Calculated properties

| Formula | Space group | System | Theory | Result |
|---|---|---|---|---|
| W3N | P6_322, no. 182 | - | PBEsol | phonon resistivity ρph perpendicular to c at room temperature 51.00 μΩ cm; ρc (phonon-limited, 300 K) 41.99 μΩ cm; λ 0.735; electronic mean free path at room temperature 2.671 nm |
| PdRuSc2 | P4/mmm, no. 123 | - | SevenNet-0 (machine-learned potential) | softest optical mode frequency at q = 0 (negative if unstable) 49.20 1/cm |
| InLiRbCsH6 | P3m1, no. 156 | (0001) in-plane biaxial strain of -0.8% | PBEsol | softest optical mode frequency at q = 0 (negative if unstable) 46.34 1/cm; average high-frequency dielectric constant 3.813; directionally averaged long-wavelength refractive index 1.953; birefringence Δn (ne − no) 0.080 |
| Ti2Ta4N3 | Cm | - | PBEsol | DOS near EF (about ±0.2 eV) 0.322 states/eV per atom; VRH shear modulus G 142.9 GPa; modulus of elasticity (Hill average) 365.4 GPa; isotropic Poisson ratio (VRH) 0.278; polycrystalline longitudinal elastic wave velocity vl 6.093 km/s; isotropic aggregate VS 3.377 km/s |